At the MACE-MPA-0 (machine-learned potential) level, HfZrO$_4$ (P$\bar{4}$m2, #115) (at 20 GPa) shows a mean atomic volume of 10.5 Å³ per atom.
At the PBE level, YIn3N4 (Pm-3m) shows a mean atomic volume of 13.6 Å³ per atom.